First-principles data

| compound | space group | system | method | remark | result | expt. |
|---|---|---|---|---|---|---|
| Ru$_3$V | P6$_3$/mmc | (10-10) surface plane, 14.0 Å film | HISS | - | work function 4.6 eV | - |
| PtMg$_2$Sr | Cmcm | - | DFT (PBEsol) | - | Debye temperature from elastic constants 235.6 K | - |
| Ti3WCo2 | P4/mmm | - | DFT (PBEsol) | - | electronic density of states near the Fermi level (within about 0.4 eV) 0.943 states/eV per atom | - |
| Fe$_2$KRbSe$_4$ | C2 | lead incorporated on the iron sublattice (Pb$_{Fe}$) (site 2 of 2), 1 in 8 | r²SCAN+rVV10 | - | total spin moment per cell 4 μ_B; maximum spin magnetic moment on a single atom 3.458 μ_B | - |
| In$_3$Au$_4$Sb | I4/mmm | silver incorporated on the indium sublattice (Ag$_{In}$) (site 1 of 2), 1 in 12 | TM | doubtful | electronic density of states near the Fermi level (within about 0.4 eV) 0.344 states/eV per atom | - |
| Cu$_2$ScYO$_4$ | P-3m1 | zinc incorporated on the copper sublattice (Zn$_{Cu}$), 1 in 8 | r2SCAN meta-GGA | doubtful: it includes the strain energy of another functional's geometry | ΔE$_{sub}$ 1.0 eV | - |
| ordered CdS$_{0.875}$Se$_{0.125}$ | R3m | neutral native sulfur interstitial (S$_{i}$), 48-atom cell, from the pure elements | HSE06 hybrid DFT | doubtful: it includes the strain energy of another functional's geometry | energy of formation 1.9 eV | - |
| WTi$_2$ | P-3m1 | neutral titanium antisite on the tungsten site (Ti$_{W}$), 27-atom cell | r2SCAN meta-GGA | - | mean outward relaxation of the nearest neighbours around the defect 0.071 Å; greatest distance moved by any host atom 0.104 Å | - |
| Pb4SnSeTe4 | R-3m | - | HSE06 hybrid DFT | - | theoretical E$_g$ 0.8 eV | - |
| Ag15In4Bi | P4/mmm | - | mBEEF | doubtful | electronic density of states near the Fermi level (within about 0.4 eV) 0.305 states/eV per atom | - |
| ZnHgCdSe$_3$ | P3m1 | copper incorporated on the zinc sublattice (Cu$_{Zn}$) (site 1 of 2), 1 in 6 | DFT (PBEsol) | doubtful: the moment doesn't fit the electron count, so bands are partly filled on this k-mesh | theoretical E$_{gap}$ (HOMO-LUMO) 0.000 eV | - |
| HgCd$_5$Se$_6$ | R3 | bismuth incorporated on the selenium sublattice (Bi$_{Se}$) (site 3 of 4), 1 in 12 | r2SCAN meta-GGA | - | total spin moment per cell 1 μ_B; maximum spin magnetic moment on a single atom 0.298 μ_B | - |
| Zn$_5$MgO$_6$ | C2/m | (1 0 0) surface plane, 12.8 Å film | DFT (PBEsol) | - | γ$_{surf}$ 0.8 J m⁻² | - |
| Nb$_2$Ba$_4$O$_9$ | P6$_3$/m | cesium incorporated on the barium sublattice (Cs$_{Ba}$) (site 3 of 3), 1 in 8 | r2SCAN meta-GGA | - | total spin moment per cell 1 μ_B; maximum spin magnetic moment on a single atom 0.285 μ_B | - |
| hexagonal YGaO3 | P63cm | Zn substituting for Ga, 1 in 6 | DD-RSH-CAM | - | theoretical maximum gap around the Fermi energy 3.875 eV; theoretical E$_{gap}$ (HOMO-LUMO) 2.131 eV; total spin moment per cell 1 μ_B; maximum spin magnetic moment on a single atom 0.255 μ_B | - |
| Nb$_2$O$_3$ | C2/c | (1 0 0) surface plane, 8.2 Å film | DFT (PBEsol) | - | electronic density of states near the Fermi level (within about 0.2 eV) 0.290 states/eV per atom | - |
| LaCu2GaGe | P4/nmm | (100) surface, 6.3 Å film | r2SCAN meta-GGA | - | work function 3.7 eV | - |
| Sn$_4$MnTe$_2$Se$_3$ | Cm | - | OFR2 | - | maximum spin magnetic moment on a single atom 4.352 μ_B | - |
| Cu2NiSnO4 | P2/m | neutral O interstitial, 32-atom cell | N12 | - | total spin moment per cell 9.947 μ_B; maximum spin magnetic moment on a single atom 1.483 μ_B | - |
| AsSe | Fm-3m | - | HISS | - | theoretical E$_g$ 0.0 eV | AsSe (amorphous): optical gap 1.55 eV (298 K, glass; edge at 15% transmission, 0.178 cm thick (absorption about 8 cm-1), optical transmission) |
| Ag$_3$Ni$_2$PtO$_6$ | C2/m | (0 1 0) surface plane, 13.5 Å film | r²SCAN+rVV10 | - | work function 5.3 eV | - |
| Sn$_2$Sc$_2$Mg | P4/mbm | (1 0 0) surface plane, 7.4 Å film | r²SCAN+rVV10 | - | electronic density of states near the Fermi level (within about 0.2 eV) 0.602 states/eV per atom | - |
| Sn4Ge11Si | P3m1 | neutral Sn vacancy (site 4 of 4), 48-atom cell | BEEF-vdW | doubtful: a label or description may not fit the structure that was computed | electronic density of states near the Fermi level (within about 0.4 eV) 0.160 states/eV per atom | - |
| Mg2C3 | C2/m | Ca substituting for Mg, 1 in 24 | SCAN+rVV10 | doubtful: it includes the strain energy of another functional's geometry | ΔE$_{sub}$ -0.6 eV | - |